DFT results

DFT (r2SCAN) run on m-ZrO₂, In-on-Zr substitution finished: Q_Bader(In), q = +1 = 2.03 e
r2SCAN+rVV10 run on 5-fold site of α-AlF₃(01-12), top Al atom (originally bonded to 5 F) carrying 2 acnac (the surface has 2 F fewer; acnac = 4-iminopent-2-en-2-olate), 1.92 nm² surface cell (remark: a state may be metastable) finished: Bader partial charge on the aluminum atom = 2.64 e, total net charge on the ligands (Bader) = -1.60 e, outward displacement of the Al atom = 0.34 Å, bond length from the Al atom to its nearest bonded surface atom = 1.79 Å, remaining back-bond count of the Al atom to the surface = 4
ωB97M-V//r2SCAN+rVV10 run on (111) facet of SrF₂, reaction Sr(acnac)2* → Sr vacancy + Sr(acnac)2(g) (acnac = 4-iminopent-2-en-2-olate) at a top Sr atom (originally bonded to 7 F), 1.29 nm² surface cell (remark: not checked against measurements) finished: etch product desorption energy = 5.15 eV
harmonic transition-state theory on rev-vdW-DF2 run on adsorbed CHCCHC → adsorbed CCHCC + adsorbed H on θ-CuAl₂(101) with Al/Cu termination (remark: this method missed its lab check on barriers) finished: log10 of the forward rate coefficient in s⁻¹ at 200 °C = -2.5, log10 of the forward rate coefficient in s⁻¹ at 300 °C = 0.3, log10 of the forward rate coefficient in s⁻¹ at 400 °C = 2.3, log10(k_rev/s⁻¹) at 300 °C, per site at unit coverages = 3.7
PBEsol ΔSCF on r2SCAN+rVV10 geometries run on fluorinated m-HfO₂(001) with 7.6 bridging F/nm², F atom (bonded to 2 Hf of the surface) of reacted NF3 (split into NO (with O from the slab, with no bond to the surface) and 3 × F (on Hf)), coverage = 0.95/nm2 (remark: its lab check passed, but had no case like this; one of several forms of this termination; the surface is metastable, as it has a lower form; other products may be lower) finished: binding energy Eb of the fluorine 1s level with respect to the vacuum level of the surface without adsorbates (calibrated to one measured line) = 691.90 eV
harmonic transition-state theory on r2SCAN+rVV10//rev-vdW-DF2 run on ZrCpCl3* + AlI₂* → ZrCpCl2* + AlClI₂* over the Al-terminated D0₂₃-ZrAl₃(110) slab (remark: the same calculation in rev-vdW-DF2 missed its lab check on barriers) finished: log10 of the forward rate coefficient in s⁻¹ per surface site at 200 °C, for unit coverages of the reactants = 9.4, log10 of the forward rate coefficient in s⁻¹ per surface site at 300 °C, for unit coverages of the reactants = 9.9, log10 of the forward rate coefficient in s⁻¹ per surface site at 400 °C, for unit coverages of the reactants = 10.2, log10(k_rev/s⁻¹) at 300 °C, per site at unit coverages = 5.9
harmonic transition-state theory on r2SCAN+rVV10//rev-vdW-DF2 run on the reaction HF* → F* + H* on Rh(100) (remark: the same calculation in rev-vdW-DF2 missed its lab check on barriers) finished: log10 of the forward rate coefficient in s⁻¹ at 200 °C = 9.7, log10 of the forward rate coefficient in s⁻¹ at 300 °C = 10.0, log10 of the forward rate coefficient in s⁻¹ at 400 °C = 10.2, log10(k_rev/s⁻¹) at 300 °C, per site at unit coverages = 5.3, log10 of the reaction probability per gas-surface collision at 300 °C = -0.9
optB88-vdW//rev-vdW-DF2 run on loss of one H atom from adsorbed CH₂CHC to the surface, forming CHCHC* and H*, on Al-terminated Ni₂Al₃(10-11) (remark: the same calculation in rev-vdW-DF2 missed its lab check) finished: energy barrier for the surface reaction from the adsorbed initial state = 1.07 eV